Simulation summary

At the hybrid DFT (HSE06) level, the neutral Te vacancy (site 1 of 3) in ordered PbSe0.375Te0.625 (P2/m, #10) (supercell size: 32 atoms, reference: pure elements) (remark: doubtful: it includes the strain energy of another functional's geometry) shows an energy of formation of 2.37 eV.